{"formula": "clean NiSi(010) (Pnma setting, b the shortest axis)", "case": "surface Si atom (bonded to 6 Ni, and to Ti of the adsorbate; 1.4 Å below the adsorbate-free surface's top heavy atom) beside reacted TiCl4 (split into Cl3Ti (on Ni and Si) and Cl (on Si)), adsorption density 0.89 nm⁻²", "xc": "r2SCAN+rVV10", "remark": "the thin slab distorts; the surface is metastable, as it has a lower form; other products may be lower", "Si-Ni bond length (min) [Å]": 2.27, "longest Si–Ni bond length [Å]": 2.53, "Si–Ti bond length to the adsorbate [Å]": 2.52}
{"formula": "wz-GaN alloyed with As at an anion fraction of 2.08%", "case": "fully relaxed Ga48N47As supercell", "xc": "r2SCAN", "remark": "not checked against measurements", "thickness-mode electromechanical coupling coefficient kt² [%]": 1.2}
{"formula": "the reaction MoO(OH)N* → MoO2N* + H* on β-Mo2N(001)", "xc": "non-spin-polarized r2SCAN+rVV10//rev-vdW-DF2 in VASP", "remark": "the same calculation in rev-vdW-DF2 missed its lab check; these minima needn't be the lowest", "Ea (forward, from the last local minimum before the TS) [eV]": 1.011, "reverse reaction barrier, Eb,rev, from the minimum reached by downhill relaxation from the TS to the product side [eV]": 0.714}
{"formula": "WSi2", "sg": "I4/mmm", "case": "Pt on W's site", "xc": "PBEsol + defect scattering theory", "remark": "not checked against measurements; only the initial slope, as a whole at.% may add far less", "average residual resistivity per at.% over crystal directions, dilute limit [μΩ cm per at.%]": 105}
{"formula": "AlN glass", "case": "reaction Al-N + NH3 → Al-NH2 + H-N of one molecule with one Al-N bond, mean value for 3 representative bonds", "xc": "rev-vdW-DF2 on r2SCAN+rVV10 geometries", "remark": "the same calculation in r2SCAN+rVV10 missed its lab check on reaction energies; a learned potential made the glass; the search is unsure in glasses with a metal; many such bonds gave no path; at some sites the attacked bond doesn't fully break; at some sites it includes a lasting rearrangement of the glass", "net reaction energy E_rxn (reference: molecule in vacuum and empty glass matrix, negative values favorable) [eV]": 2.46}
{"formula": "non-crystalline In–Ga–Zn oxide with [In]:[Ga]:[Zn] = 5:1:3", "case": "Zn atom (bonded to 4 O; 2.90 Å from the defect) at an O vacancy (charge +2; the missing O was bonded to 3 In; nearest metals In at 2.3 Å, In at 2.6 Å, In at 2.6 Å, Zn at 2.9 Å and In at 2.9 Å)", "xc": "r2SCAN", "remark": "such values missed their lab check; a learned potential made the glass", "C_Q(⁶⁷Zn) [MHz]": 41.6, "ηQ": 0.41}
{"formula": "low-density amorphous InGaZnO4 (5.24 g/cm³)", "case": "In atom (neighbours O at 2.03, 2.08, 2.09, 2.17 and 2.36 Å; nearest metal Zn at 3.03 Å; 2.63 Å from the defect) at interstitial H (charge +1; as a hydroxyl; nearest metals Ga at 2.3 Å, Zn at 2.5 Å, In at 2.6 Å, Ga at 2.8 Å and Zn at 3.4 Å)", "xc": "HSE06 on r2SCAN geometries", "remark": "such values missed their lab check, which had only other elements; a learned potential made the glass; includes a lasting rearrangement of the glass", "¹¹⁵In NMR quadrupolar coupling parameter C_Q [MHz]": 256, "ηQ": 0.53}
{"formula": "gaseous Mo(NH2)3", "case": "name: triamidomolybdenum", "xc": "B2GP-PLYP-D3(BJ)//ωB97X-D3(BJ)", "remark": "not checked against measurements", "VIE [eV]": 8.05, "adiabatic ionization energy [eV]": 6.61, "VEA [eV]": 0.08}